| crystal | symmetry | case | method | remark | result |
|---|---|---|---|---|---|
| 1T-cobalt diselenide | - | 2D form, thickness of 2 layers | DFT-r2SCAN | - | density of states within about 0.2 eV of the Fermi level 0.615 states/eV per atom |
| niobium tungsten carbide (NbW2C3) | P-6m2, #187 | B on the C site (next to 6 W), substitution level 1/12 | DFT-r2SCAN | - | density of states within about 0.4 eV of the Fermi level 0.437 states/eV per atom |
| scandium aluminum germanide (Sc2Al3Ge2) | - | (100) thin film, thickness ≈ 10 Å, indices referred to the ordered cell | WC | - | work function 4.0 eV |
| In3AlSbAs3 | Amm2, #38 | - | PET-OMAD-S (machine-learned potential) | - | longitudinal speed of sound in a polycrystal 4.056 km/s; transverse speed of sound in a polycrystal 2.192 km/s; elastic Debye temperature 238.8 K |
| TaNb2Ru5 intermetallic | Pbam, #55 | (100) surface plane, 5.4 Å thick film | r2SCAN+SOC | doubtful: it includes the strain energy of another functional's geometry | surface energy 2.9 J/m2 |
| GaSF | Pnnm, #58 | - | HSE06+D3 | - | lattice constant a 5.089 Å; lattice constant b 11.62 Å; lattice constant c 3.634 Å |
| FeSi-type PtAl | - | Ga on the Pt site, substitution level 1/16 | DFT-r2SCAN | - | lattice constant a 4.893 Å; mean distance from the doped site to its 7 nearest neighbours 2.732 Å; change in volume per atom 0.934 % |
| PtCu3Zn intermetallic | C2/m, #12 | - | DFT-PBEsol | - | volume 13 Å³/atom |
| NiCu2Al intermetallic | P4/mmm, #123 | In on the Al site, substitution level 1/8 | DFT-r2SCAN | - | lattice constant a 3.555 Å; lattice constant c 3.748 Å; mean distance from the doped site to its 12 nearest neighbours 2.627 Å; change in volume per atom 1.916 % |
| Fe3Pt2Ni3 | P4mm | neutral Pt vacancy (next to 8 Fe and 4 Ni), 32-atom cell, from the pure elements | r2SCAN+rVV10 | doubtful: it includes the strain energy of another functional's geometry | defect formation energy 3.0 eV |
| Nb3Ru intermetallic | P4/mmm, #123 | neutral Ru vacancy, calculated in a cell of 32 atoms | optB88-vdW | - | density of states within about 0.4 eV of the Fermi level 0.740 states/eV per atom |
| Sr5N2Se2 | C2/m, #12 | (100) surface plane, 11.5 Å thick film | DFT-HSE06 | - | calculated band gap 1.6 eV |
| BaSr5Mg4 | P4/mmm | neutral Sr vacancy (site 1 of 3), 40-atom cell, from the pure elements | DFT-PBEsol | doubtful | defect formation energy 1.4 eV |
| FeAl (iron monoaluminide) | Imma, #74 | (001) surface plane, 4.1 Å thick film | DFT-HSE06 | doubtful: it includes the strain energy of another functional's geometry | surface energy 1.3 J/m2 |
| A15 Nb3Pt | - | Mo on the Pt site, substitution level 1/8 | BEEF-vdW | doubtful: it includes the strain energy of another functional's geometry | substitution energy 1.0 eV |
| magnesium nickel oxide (Mg2NiO4) | Imma, #74 | Co on the Ni site, substitution level 1/8 | DFT-PBEsol | doubtful | substitution energy -0.7 eV |